DFT results

HSE06 on r2SCAN geometries gives an O atom (bonded to 5 In; to 4 In without the defect; 3.41 Å from the defect) at interstitial H (charge +1; as a hydroxyl; nearest metals In at 2.5 Å, In at 2.6 Å, In at 2.7 Å, In at 2.7 Å and In at 2.7 Å) in In2O3 in the amorphous state (remark: such values missed their lab check; a learned potential made the glass) a ¹⁷O quadrupolar coupling constant C_Q of 2.75 MHz.
HSE06 on r2SCAN geometries gives an O atom (of a hydroxyl; neighbours Zn at 1.97 Å (which has 4 O), Zn at 2.05 Å (5 O); H at 0.965 Å; 0.96 Å from the defect) at interstitial H (charge -1; as a hydroxyl; nearest metals Zn at 2.3 Å, Zn at 2.5 Å, Ga at 2.6 Å, Zn at 2.6 Å and Ga at 2.7 Å) in amorphous InGaZnO4 (remark: such values missed their lab check; a learned potential made the glass; metals trap two of the electrons, and in HSE06 such forms are almost never as stable as charge +1) a ¹⁷O quadrupolar coupling constant C_Q of -6.95 MHz and a ηQ of 0.83.
HSE06 on r2SCAN geometries predicts that an O atom (bonded to 1 In and 3 Zn; 3.29 Å from the defect) at interstitial H (charge -1; as H on metal; nearest metals Ga at 1.6 Å, Zn at 2.1 Å, In at 3.1 Å, Zn at 3.2 Å and In at 3.3 Å) in a-In–Ga–Zn–O with cation ratio In:Ga:Zn = 3:1:2 (remark: such values missed their lab check; a learned potential made the glass; usually not the lowest form at this charge; includes a lasting rearrangement of the glass) has a ¹⁷O quadrupolar coupling constant C_Q of -1.56 MHz.
DFT-r2SCAN gives an O atom (bonded to 1 In, 1 Ga and 1 Zn at 1.81 to 2.04 Å) in a-In–Ga–Zn–O with cation ratio In:Ga:Zn = 2:2:1 (defect-free, quenched sample 5) (remark: such values missed their lab check; a learned potential made the glass) a ¹⁷O quadrupolar coupling constant C_Q of 6.31 MHz and a ηQ of 0.37.
HSE06 on r2SCAN geometries gives an O atom (bonded to 1 In and 2 Ga; 3.32 Å from the defect) at interstitial H (charge -1; as H on metal; nearest metals Ga at 1.6 Å, Zn at 2.0 Å, Ga at 2.6 Å, Ga at 2.9 Å and Ga at 3.0 Å) in a-In–Ga–Zn–O with cation ratio In:Ga:Zn = 1:3:2 (remark: such values missed their lab check; a learned potential made the glass; usually not the lowest form at this charge) a ¹⁷O quadrupolar coupling constant C_Q of 5.31 MHz.
LAK on r2SCAN geometries gives an O atom (bonded to 1 Ga and 3 Zn; 3.28 Å from the defect) at an O vacancy (charge +2; the missing O was bonded to 2 In, 1 Ga and 1 Zn; nearest metals In at 1.9 Å, Zn at 2.0 Å, Ga at 2.4 Å, In at 2.6 Å and Zn at 3.2 Å) in a-In–Ga–Zn–O with cation ratio In:Ga:Zn = 1:1:4 (remark: such values missed their lab check; a learned potential made the glass; the sign means little, as η is near 1) a ¹⁷O quadrupolar coupling constant C_Q of 3.28 MHz.
LAK on r2SCAN geometries gives an O atom (bonded to 3 In and 1 Zn at 1.94 to 2.35 Å) in a-In–Ga–Zn–O with cation ratio In:Ga:Zn = 4:2:3 (defect-free, quenched sample 6) (remark: such values missed their lab check; a learned potential made the glass) a ¹⁷O quadrupolar coupling constant C_Q of 0.99 MHz.
HSE06 on r2SCAN geometries predicts that an O atom (bonded to 3 In; 3.63 Å from the defect) at an O vacancy (charge +2; the missing O was bonded to 3 In and 1 Zn; nearest metals Zn at 2.5 Å, In at 2.6 Å, In at 2.7 Å, In at 2.7 Å and In at 3.0 Å) in amorphous In-Zn oxide (In:Zn = 5:1) (remark: such values missed their lab check; a learned potential made the glass) has a ¹⁷O quadrupolar coupling constant C_Q of 5.72 MHz.